First-principles data

TM predicts that orthorhombic CoNi3Cu2Al6 (space group Amm2, No. 38) has a density of states within about 0.4 eV of the Fermi level of 0.394 states/eV per atom.

hybrid DFT (HSE06) gives the O(C) defect (next to 3 Hf and 3 Zr) in triclinic Hf2Zr2C3 (space group P-1, No. 2) (1 of 12 replaced) a density of states within about 0.4 eV of the Fermi level of 0.282 states/eV per atom.

DFT (r2SCAN) predicts that the Hf(Nb) defect (site 3 of 3) in monoclinic TaNb5Mo6 (space group C2/m, No. 12) (1 of 10 replaced) has a density of states within about 0.4 eV of the Fermi level of 0.771 states/eV per atom.

DFT-PBEsol gives the Al(Mn) defect in L12 MnPt3 (space group Pm-3m, No. 221) (1 of 8 replaced) a density of states within about 0.4 eV of the Fermi level of 0.768 states/eV per atom, a spin polarisation near the Fermi level of 31.17 %, a net spin moment of the cell of 28.86 μB and a largest spin moment on one atom of 3.670 μB.

DFT (r2SCAN) gives a neutral Al-on-In antisite (10-fold site) in In5Al (space group Fmmm) (24-atom cell) a density of states within about 0.4 eV of the Fermi level of 0.432 states/eV per atom.

r²SCAN+SOC gives In substituting for Al (site 2 of 4) in Al4HfZr2C6 (space group R3m) (1 in 16) a density of states within about 0.4 eV of the Fermi level of 0.132 states/eV per atom.

DFT-PBEsol gives Sb substituting for Sn in NbNiSn (space group P63/mmc) (1 in 12) a density of states within about 0.4 eV of the Fermi level of 0.864 states/eV per atom.

r²SCAN+rVV10 gives the Co(Fe) defect in hcp iron (1 of 36 replaced) a density of states within about 0.4 eV of the Fermi level of 0.955 states/eV per atom, a spin polarisation near the Fermi level of -72.86 %, a net spin moment of the cell of 97.01 μB and a largest spin moment on one atom of 2.845 μB.

hybrid DFT (HSE06) predicts that Mo substituting for Bi (site 1 of 2) in La8SnBi4Te3 (space group R-3m) (1 in 8) has a density of states within about 0.4 eV of the Fermi level of 0.309 states/eV per atom.

DFT (r2SCAN) gives tetragonal La5In2As (space group I4/mcm, No. 140) a density of states within about 0.4 eV of the Fermi level of 0.891 states/eV per atom.

hybrid DFT (HSE06) predicts that tetragonal Si8C2Sn5Ge (space group I-42m, No. 121) has a density of states within about 0.4 eV of the Fermi level of 0.148 states/eV per atom.

MS2 predicts that the Co(Ni) defect in cubic TaNiAgAl (space group F-43m, No. 216) (1 of 8 replaced) has a density of states within about 0.4 eV of the Fermi level of 0.482 states/eV per atom.